crystal  symmetry  system  functional  remark  result
rhombohedral Rh2S3 (rhodium sulfide)  R-3  -  HSE06, on r2SCAN's cells  -  rate of change of the HSE06 band gap with pressure -30.5 meV per GPa; volume deformation potential aV of the HSE06 gap 3.04 eV
cubic Sc3AlO (scandium aluminum oxide)  Pm-3m  (110) slab  r²SCAN  -  WF 2.8 eV
Na2O  Fm-3m  (331) surface  r²SCAN  -  surface formation energy 0.6 J/m2
orthorhombic SnGaSbSe5  Pnma  -  r2SCAN+rVV10  -  enthalpy of formation -0.5 eV/atom
trigonal Cd2PbAs2 (cadmium lead arsenide)  P-3m1  -  r2SCAN+rVV10  -  enthalpy of formation -0.2 eV/atom
orthorhombic Y-Os-Al compound YOsAl  Imma  -  r²SCAN  -  modulus of elasticity in shear 54 GPa; tensile modulus 144 GPa
Ti8Tc3Ni5  Pm-3m  -  r²SCAN  -  B0 182 GPa
TaAs  I41md  -  derived from r2SCAN and from the RPA on formation and cohesion (on r2SCAN's orbitals)  -  abs(ΔEf(RPA) − ΔEf(DFT)) 0.00 eV/atom
monoclinic Nb2MoO6 (niobium molybdenum oxide)  P2/c  -  r2SCAN+U  -  density ρ 5.84 g/cm3; energy relative to competing phases 72 meV atom⁻¹
Mn4IrGa  P21/m  (21-2) surface  r²SCAN  -  surface formation energy 1.6 J/m2
cubic SrCu2Ni2F12 (strontium copper nickel fluoride)  Pn-3  (110) slab  r2SCAN+U  may be polar  surface formation energy 0.9 J/m2
monoclinic Zr2FeN (zirconium iron nitride)  P21/m  -  r²SCAN  -  density ρ 6.91 g/cm3; energy relative to competing phases 187 meV atom⁻¹; energy of cohesion 6.10 eV/atom; DOS at the Fermi level 0.74 per eV per atom
SrCuN  P42/mmc  -  r²SCAN  -  calculated band gap Eg 0.0 eV
tetragonal Ti2Si (titanium silicide)  I4/mcm  (112) slab  r²SCAN  -  surface formation energy 2.4 J/m2
monoclinic NbAlBeMgN4  Pc  -  r²SCAN  -  enthalpy of formation -1.2 eV/atom
CuRuO5  P-1  -  r2SCAN+rVV10  -  density ρ 5.28 g/cm3; energy relative to competing phases 35 meV atom⁻¹; energy of cohesion 4.35 eV/atom; DOS at the Fermi level 0.24 per eV per atom